Calculated properties

Task: estimate the GGA-PBE result for tetragonal HfO$_{2}$ (hafnia) (P4$_{2}$/nmc).
Answer: static dielectric constant κ 137
Experiment gives HfO2 (phase not stated) a static permittivity of 24.

Q: What does GGA-PBE give for rhombohedral potassium yttrium sulfide KYS$_{2}$ (R$\bar{3}$m)?
A: The static dielectric constant κ is 12.